Calculated properties

RuSbS [Pbca, no. 61] by DD-RSH-CAM with spin-orbit coupling → computed band gap 1.31 eV
PdSiB2O6 [I-42d, no. 122], start: r²SCAN by GW (G0W0@r2SCAN) → computed band gap 4.64 eV
chalcopyrite AlCuTe2 by HSE06 with spin-orbit coupling → computed band gap 2.04 eV; vs measured: band gap = 2.06 eV (approximate)
PdZn2K2O4 [P42/m, no. 84] by DFT-HSE06 → computed band gap 1.38 eV
Al5O3N3 [Pmm2, no. 25] by DD-RSH-CAM → computed band gap 6.84 eV
ZnAg2SiSe4 [I222, no. 23] by DFT-HSE06 → computed band gap 1.60 eV
Ga15CdCu16Se16S15At [P1, no. 1] by r2SCANh → computed band gap 1.50 eV
Cd2SeS [R-3m, no. 166] by r2SCAN+rVV10 → computed band gap 0.22 eV